We ran vdW-DF-cx on Ru3Ge [P63/mmc, no. 194] (remark: doubtful: it includes the strain energy of another functional's geometry) and found that its formation energy is 0.13 eV/atom. We ran r2SCAN on LaY2RhPd2Ge3 [Amm2, no. 38] and found that its density is 7.902 g/cm³, its mean distance to the nearest neighbour is 2.749 Å, its lattice constant a is 3.899 Å, its lattice constant b is 12.62 Å, its lattice constant c is 7.261 Å and its mean distance from the Ge site to its 12 nearest neighbours is 3.033 Å.